Computed values

When the band of the Si-O stretch of OH bonded to Si (mixed with the motion of the slab's own bonds; the lower in wavenumber of 2 such; 4 modes per cell) at the reacting site before the step O-H* + SiMe2(NMe2)2 → O-SiMe(NMe2)2* + CH4 on amorphous SiO2 with 4.1 OH per nm² (1.5 nm² cell) is calculated with r2SCAN+rVV10 (remark: one small patch, and a learned potential made the glass), the mean bond distance of the stretching bonds is 1.621 Å, the interatomic force constant along the bond axis, from the Cartesian Hessian is 27.8 eV/Å² and the share of the assigned vibration in the band is 73 %.
When V_Ga close to the interface of Al<sub>2</sub>O<sub>3</sub> on the Ga-terminated (001) face of GaAs (0.1 Å into the GaAs from interface 1, the upper cation-terminated (001) face of GaAs against Al2O3, at a site bonded to 2 As + 3 O, Fermi level at the VBM of GaAs, against α-Ga) is calculated with HISS (remark: one site in one model; includes a wider rearrangement of the stack; a hybrid's energy for a metal is a doubtful reference; not checked against measurements), the ΔH<sub>f</sub> (q = -1) is 3.44 eV.
When inward diffusion of O at the Ir(100) surface (1.7 O atoms/nm², from its most stable site on the surface to that up to 2.15 Å deep) is calculated with BEEF-vdW + harmonic transition-state theory on rescaled rev-vdW-DF2 geometries and vibrations (remark: the same calculation in rev-vdW-DF2 missed its lab check; the real surface reconstructs, unlike this one), the common logarithm of the first-order rate constant (s⁻¹) at 200 °C is -22.3, the common logarithm of the first-order rate constant (s⁻¹) at 300 °C is -16.2 and the common logarithm of the first-order rate constant (s⁻¹) at 400 °C is -11.9.
When a nitrogen interstitial defect in zinc-blende gallium arsenide (charge 0, C2v symmetry, local vibrational mode: the highest of 3, mainly a stretch of As-N) is calculated with r2SCAN, the isotopic shift in harmonic frequency on replacing the defect's ¹⁴N with ¹⁵N is -22.6 cm^-1.
We ran r2SCAN molecular dynamics on a recoiling O atom in InGaZnO4 (layered, Ga/Zn-ordered structure, axes b < a < c, bonded to 1 Ga and 3 In, 182-atom cell at 0 K, kicked about 3° off [100], 62° from pointing at a bonded neighbour, on a line that passes 0.9 Å from the In atom 3.9 Å ahead, one trajectory after a recoil of 14.3 eV) (remark: may be off, as a trajectory didn't conserve energy well; may depend on the k-points and the cell's size) and found that its potential energy relative to the perfect crystal at 313.16 fs is 9.02 eV.
When interstitial O near the interface of Hf<sub>0.5</sub>Zr<sub>0.5</sub>O<sub>2</sub>/SiO<sub>2</sub> on Si(001) (0.6 Å into the Si from interface 1, the upper (001) face of Si against SiO2, bonded to 2 Si at charge 0, Fermi level at the VBM of Si, against O2 molecules) is calculated with HISS (remark: one site in one model; the defect moves or rebonds away from this site; not converged with the cell's size; not checked against measurements), the ΔH<sub>f</sub> (q = 0) is -4.80 eV.
When cadmium replacing niobium in niobium carbide (#225) (rich limits set by the pure elements or spontaneous vacancies, ignoring other compounds) is calculated with r2SCAN (remark: not checked against measurements), the dissolution energy of Cd from bulk Cd (Nb-rich) is 3.97 eV and the dissolution energy of Cd from bulk Cd (C-rich) is 3.90 eV.
When the reaction Cr(CO)6 → Cr(CO)5* + CO (neutral ligand's displacement) on hydroxylated α-Al<sub>2</sub>O<sub>3</sub>(0001) with 15.3 bridging OH/nm² (1.37 nm² cell) is calculated with r2SCAN+rVV10 (remark: not checked against measurements; the saddle may be that of another motion), the activation barrier relative to the adsorbed state is 1.65 eV, the energy of the transition state above the separated reactants is 1.20 eV, the backward barrier from the adsorbed products is 0.89 eV and the overall barrier height, largest energy difference between any state and a later, higher one, counting desorption is 1.65 eV.
When the solute Cu on the (111) surface of Co (Fm-3m) (unreconstructed, with the B step (close-packed, with a triangular microfacet), on the vicinal (332) surface with terraces 11.3 Å wide, one Cu per 7.3 Å of step, with Cu in place of a top-layer Co atom in the terrace's middle) is calculated with PBEsol, the height h above the ideal (unrelaxed) terrace is 0.11 Å and the minimum Cu-Co distance is 2.45 Å.
When C on Si's site next to Ti on Si's site in 4H-SiC (P63mc) (in its lowest form at each charge) is calculated with HSE06 (remark: not checked against measurements), the relaxation volume ΔV<sub>rel</sub> of the -1 charge state, Fermi energy at the valence band edge is -3.2 Å3, the defect relaxation volume in charge state -1 at E<sub>F</sub> = E<sub>CBM</sub> is -3.5 Å3, the dE_f/dε_∥ ((001) biaxial strain, tension positive, charge state -1, E<sub>F</sub> = E<sub>VBM</sub>) is 50 meV/%, the strain sensitivity of the defect formation energy under [100] uniaxial tensile stress, signed minimum over orientations (q = -1, Fermi level at VBM) is -26 meV/% and the max ∂E<sub>form</sub>/∂ε for [100] uniaxial stress, tension positive, maximum taken over orientations, charge state q = -1, ε<sub>F</sub> = VBM is 44 meV/%.
We ran binary-encounter-Bethe (BEB) theory on Hartree-Fock orbitals with an ωB97M-V threshold on gaseous SbH2(OiPr) (name: dihydrido(isopropoxo)antimony) (remark: not checked against measurements) and found that its total electron-impact ionization cross section at 12 eV is 0.717 Å² and its total electron-impact ionization cross section at 15 eV is 2.19 Å².
We ran r2SCAN with a full core hole on an O atom (neighbours Zn at 1.94 Å (which has 4 O), Zn at 2.02 Å (4 O), Zn at 2.10 Å (4 O), In at 2.11 Å (5 O)) in amorphous InZnO_x (In/Zn = 1/5) (defect-free, quenched sample 3, 1 eV broadening, energy scale calibrated to ZnO's measured peak) (remark: such values missed their lab check; a learned potential made the glass) and found that its X-ray absorption onset E<sub>onset</sub> at the O K edge (0.25 Mb criterion) is 531.50 eV, its O K-edge absorption centroid position in the 528–548 eV window is 538.33 eV, its O K-edge XAS peak position (1st of 4 peaks) is 532.8 eV, its position of the 2nd of 4 oxygen K-edge absorption peaks is 534.9 eV, its O K-edge XANES peak position (peak 3 of 4) is 537.2 eV and its energy position of peak 4 of 4 in the O K-edge X-ray absorption near-edge structure is 538.9 eV.
When Mg+W co-substituted rocksalt GaN (cation-site fractions: 6.25% Mg, 2.08% W) (stress-free, one quasi-random Ga44Mg3WN48 cell) is calculated with r2SCAN+rVV10, the ECN(N) is 5.9 and the average length of bonds to N is 2.107 Å.
When Fe on Mo's site in 2H-MoTe2 (P63/mmc) is calculated with r2SCAN+rVV10 with HSE06 band edges (remark: less sure for a partly filled d or f shell; this method missed its lab check), the (+1/0) donor level above the valence band is 0.40 eV, the (+1/0) donor level below the conduction band is 0.79 eV, the (0/-1) acceptor level above the valence band is 0.76 eV and the (0/-1) acceptor level below the conduction band is 0.43 eV.
When a Ti atom (bonded to 1 H at 1.82 Å and 3 N at 2.05 to 2.11 Å; bonded to the added H; in the electrode's outer plane that the polarization points towards) at interstitial H (1.8 Å into the orthorhombic Hf0.5Zr0.5O2 from the electrode's outer plane that the polarization points towards) in a stack of TiN(111)–Hf<sub>0.5</sub>Zr<sub>0.5</sub>O<sub>2</sub>–TiN(111) sandwich structure with Hf<sub>0.5</sub>Zr<sub>0.5</sub>O<sub>2</sub> in the orthorhombic phase is calculated with LAK ΔSCF on r2SCAN geometries (remark: atoms' shifts narrowly missed their lab check; one small model of the interface; the stack's own moments are left out), the Ti 2p3/2 XPS peak position in binding energy (E<sub>F</sub> = 0, calibrated to one measured peak) is 454.54 eV and the Ti 2p core-electron binding energy (CEBE) minus its mean inside the electrode without the defect is -0.44 eV.
We ran HSE06 on r2SCAN geometries on an O atom (neighbours Ga at 1.94 Å (which has 4 O), Zn at 2.00 Å (4 O), Zn at 2.05 Å (3 O), Zn at 2.10 Å (3 O); 2.64 Å from the defect) at interstitial H (charge -1; as H on metal; nearest metals Zn at 1.6 Å, Zn at 1.7 Å, Zn at 2.9 Å, Zn at 3.1 Å and Zn at 3.2 Å) in amorphous 1:3:6 indium-gallium-zinc oxide (remark: such values missed their lab check; a learned potential made the glass; usually not the lowest form at this charge; includes a lasting rearrangement of the glass; the sign means little, as η is near 1) and found that its nuclear quadrupole coupling constant C_Q of ¹⁷O is -2.47 MHz and its EFG asymmetry parameter η is 0.89.
When H interstitial in amorphous In-Si-O (In:Si = 5:1) (155-atom sample no. 4, Fermi level at the conduction band minimum, against ½H2) is calculated with r2SCAN (remark: a learned potential made the glass; not checked against measurements), the ΔE<sub>f</sub> of the most stable configuration among the sites, q = +1 is -1.46 eV and the lowest formation energy over sites at charge -1, considering only hydride configurations at -1 is 0.97 eV.
We ran r2SCAN on a Ga atom (with a share of the trapped electrons; neighbours O at 1.89, 1.94 and 2.00 Å; nearest metal Ga at 2.41 Å; 2.54 Å from the defect) at interstitial H (charge -1; as a hydroxyl; nearest metals Zn at 2.5 Å, Ga at 2.5 Å, Ga at 2.6 Å, Ga at 2.6 Å and Ga at 2.8 Å) in amorphous Ga-Zn oxide (Ga:Zn = 5:1) (remark: a learned potential made the glass; metals trap two of the electrons) and found that its change in s-orbital occupation in the atomic sphere relative to the same atom in the defect-free structure is 0.15.
When the reaction SiCl2F2* → SiCl2F* + F* on Si-terminated ZrSi2(021) (axes c < a < b) is calculated with harmonic transition-state theory on optB88-vdW//rev-vdW-DF2 (remark: the same calculation in rev-vdW-DF2 missed its lab check on barriers; DFT didn't follow the whole path), the base-10 logarithm of the forward reaction rate constant in s⁻¹ at 200 °C is 6.0, the base-10 logarithm of the forward reaction rate constant in s⁻¹ at 300 °C is 6.9, the base-10 logarithm of the forward reaction rate constant in s⁻¹ at 400 °C is 7.6, the log10 of the site-normalized backward rate constant in s⁻¹ at unit coverages, 300 °C is -0.6 and the log₁₀ of the surface reaction probability per collision from the gas phase at 300 °C is -6.1.
When In–As bond oxidation in In(OH)<sub>2</sub>(H<sub>2</sub>O)-AsH<sub>2</sub> (InAs cluster model) by aqueous H<sub>2</sub>O<sub>2</sub> (4 further explicit waters, etchant at 1 mol/L, multistep oxidation) is calculated with ωB97M-V/C-PCM//B3LYP-D4 (remark: this method missed its lab check; includes the metal's uptake of water; the metal may hold too few waters), the Gibbs energy change ΔG for forming the prereaction complex from the separated reactants at 25 °C is -38.2 kJ mol⁻¹, the G<sub>rel</sub>(INT1), separated-reactant reference, intact bond and no new group other than water on the metal after the oxidant splits, 25 °C is -233.2 kJ mol⁻¹, the Gibbs free energy of TS2 (2 H transfers) relative to the separated reactants at 25 °C is -216.5 kJ mol⁻¹, the relative Gibbs free energy of intermediate 2 vs. separated reactants, target bond still intact, no new ligand other than water on the metal after oxidant cleavage, at 25 °C is -264.7 kJ mol⁻¹ and the G<sub>rel</sub> of the product complex (25 °C, reference: infinitely separated reactants) is -290.7 kJ mol⁻¹.
When nitrogen replacing oxygen paired with tungsten replacing hafnium in ordered Hf<sub>0.5</sub>Zr<sub>0.5</sub>O<sub>2</sub> (#7) (polar orthorhombic phase, Hf and Zr in alternate (001) planes, charge 0, at a 3-fold site of O, C1 symmetry) is calculated with PBEsol at r2SCAN's lattice, the length of the defect's N-W bond is 1.790 Å.
We ran HSE06 on r2SCAN geometries on Zn on Si's site at the Frank partial of interstitial type in silicon (#227) (Burgers vector 1/3⟨111⟩, line along ⟨110⟩, fault plane (111), core structure: 5/7 ring, with every atom fourfold, one defect per 15.4 Å of line) (remark: the same calculation in r2SCAN missed its lab check) and found that its binding energy to the dislocation (positive = attractive) for a mid-gap Fermi level, charge state 0 at the core and -1 in the bulk is 2.13 eV and its binding energy to the dislocation in charge state 0 (positive = attractive) is 2.48 eV.
We ran rev-vdW-DF2 on CH<sub>3</sub>C(CH<sub>3</sub>)NCCH<sub>2</sub> adsorbed on the Al/Cu-terminated (001) surface of η2-CuAl, indexed with b < c < a and found that its adsorbate net charge from Bader charge analysis is -0.90 e, its work function change upon adsorption at one adsorbate per 1.23 nm² is -0.77 eV and its highest unscaled harmonic adsorbate frequency ω<sub>max</sub> is 3089 cm^-1.
We ran PBEsol (partly with r2SCAN force constants) + T-matrix and Boltzmann transport on magnesium replacing zinc in zinc telluride (#216) (neutral, 1e20 defects/cm³) (remark: the same calculation in r2SCAN missed its lab check; the change in the bonds probably reaches beyond the atoms calculated) and found that its average defect scattering rate of 0.5 THz phonons from mass contrast alone is 0.010 ns⁻¹, its average defect scattering rate of 1 THz phonons from mass contrast alone is 0.26 ns⁻¹, its average defect scattering rate of 1.5 THz phonons from mass contrast alone is 3.7 ns⁻¹ and its average defect scattering rate of 2 THz phonons from mass contrast alone is 10 ns⁻¹.
When the reaction Al-N + H2 → Al-H + H-N of one molecule with one Al-N bond in amorphous Al3O3N (at one 1.92 Å bond picked for a low transition state, with the attacked Al bonded to 1 O and 3 N, and the leaving N to 4 Al at angles of 101°, 106° and 133° to the bond) is calculated with transition-state theory on r2SCAN+rVV10 (remark: not checked against measurements; a learned potential made the glass; other bonds change too; the search is unsure in glasses with a metal; no tunnelling or back reaction), the common logarithm of the rate constant in s⁻¹ at T = 400 °C, given a molecule neighboring the bond is 6.7, the decadic logarithm of the rate in s⁻¹, normalised per bond, with the dissolved molecules in equilibrium with 1 bar of gas at 400 °C is -5.2, the common logarithm of the rate constant in s⁻¹ at T = 900 °C, given a molecule neighboring the bond is 9.0 and the decadic logarithm of the rate in s⁻¹, normalised per bond, with the dissolved molecules in equilibrium with 1 bar of gas at 900 °C is -0.2.
When indium replacing hafnium paired with niobium replacing hafnium in monoclinic hafnium oxide (#14) (charge -1, spin 1/2, about C1 symmetry, nucleus: Nb with 7 O at 1.94 to 2.27 Å, part of the defect and with the most spin) is calculated with DD-PBE0 on HSE06 geometries (remark: not checked against measurements), the eQV_zz/h of the ⁹³Nb nucleus is 119 MHz.
When an adatom of Pd on free-standing monolayer 1T-HfSe2 is calculated with HSE06 (remark: not checked against measurements), the binding energy of the free neutral atom to the sheet (positive if bound) is 2.71 eV.
We ran r2SCAN + one-dimensional multiphonon theory with HSE06 coupling on technetium replacing aluminum in wurtzite aluminum nitride (#186) (net spin 2 μB at charge +2 and 1 μB at charge +1) (remark: such values missed their lab check badly, and real capture can be far faster) and found that its hole-capture cross section of the +1 charge state at 300 K, direct multiphonon process is 6.2e-23 cm².
We ran r2SCAN on Cu on Ga's site at the threading edge (a-type) dislocation in gallium nitride (#186) (Burgers vector 1/3⟨11-20⟩, line along [0001], glide plane (1-100), core structure: 5/7 ring, one defect per 10.4 Å of line) and found that its nearest-neighbor distance of Cu in bulk, q = -1 is 1.96 Å, its Löwdin atomic charge on Cu in the bulk (q = -1) is 1.23 e and its Hirshfeld-projected atomic moment of copper in the bulk for defect charge -1 is 0.62 μB.
We ran r2SCAN+rVV10 on the etch step HCl(g) → Cl (on 3 Au) + H (on 1 Au) (HCl breaking its H-Cl bond) on clean (111) surface of gold (1.16 nm² cell) and found that its Bader atomic charge of the reacting chlorine atom in the transition-state structure is -0.43 e and its Bader atomic charge of the reacting hydrogen atom in the transition-state structure is 0.14 e.
We ran RPBE at r2SCAN's lattice on a hydrogen interstitial defect in α-tin monoxide (charge +1, C1 but nearly Cs symmetry, local vibrational mode: the 2nd highest of 3, a bend or wag of H across its bond to O) (remark: the structure may be metastable in r2SCAN) and found that its mode frequency (harmonic) is 994 cm^-1.
We ran ωB97M-V/SMD//B3LYP-D4 with 12 explicit outer waters on the aqueous [Te(C<sub>4</sub>H<sub>4</sub>O<sub>6</sub>)(OH)<sub>2</sub>(H<sub>2</sub>O)<sub>2</sub>] complex (octahedral, singlet, ligand bound by 1 alcohol O and 1 carboxyl O, protonated at alcohol O and carboxyl O; ligand, in any protonation state: L-tartrate) and found that its summed IAO partial charge of the outer waters is 0.15 e.